In6Sb3Te2Se (C2/m) was studied in DFT (r2SCAN), where its Sb–neighbour distance averaged over the 6 closest atoms equals 3.044 Å.
Sc6BiSb3Te2 (C2, No. 5) was studied in DFT (r2SCAN), where its Sb–neighbour distance averaged over the 6 closest atoms equals 2.923 Å and its Bi–neighbour distance averaged over the 6 closest atoms equals 2.974 Å.
Within hybrid DFT (HSE06), Sr2Ca2Mg2Sb3As (Cm, No. 8) is found to have a Sb–neighbour distance averaged over the 6 closest atoms of 3.128 Å.